compound, symmetry, method, magnetic moment [μB per atom]
Y₅Co₂₂Al₃, "Cmmm, no. 65", DFT (r2SCAN), 0.00